Calculated properties

- Fr2AgAuCl6 (space group I4/mmm, tetragonal), neutral native Ag interstitial, 30-atom cell: r2SCAN meta-GGA largest shift of a host atom 0.481 Å
- LiMnPO4 (space group Cmcm), neutral O vacancy (3-fold site), 28-atom cell: r2SCAN meta-GGA (remark: not the ground state) largest shift of a host atom 0.173 Å
- RhPt2Zn4 (space group I4/mmm, tetragonal), neutral N at an interstitial site, 28-atom cell: r2SCAN meta-GGA largest shift of a host atom 0.183 Å
- CaAlF6 (space group Fm-3m, cubic), neutral vacancy on the F sublattice, 32-atom cell: r2SCAN meta-GGA largest shift of a host atom 0.246 Å
- CrPO5 (space group Cc, monoclinic), neutral P on the Cr site, 28-atom cell: r2SCAN meta-GGA largest shift of a host atom 0.281 Å
- SrHgSn (space group Cmc2_1, orthorhombic), neutral C at an interstitial site, 24-atom cell: DFT (PBEsol) largest shift of a host atom 1.080 Å
- V5O12 (space group P1, triclinic), neutral Li at an interstitial site, 34-atom cell: HSE06 hybrid DFT largest shift of a host atom 0.174 Å
- SrPd2InSi (space group P4/nmm, tetragonal), neutral native Pd interstitial, 30-atom cell: r2SCAN meta-GGA largest shift of a host atom 0.453 Å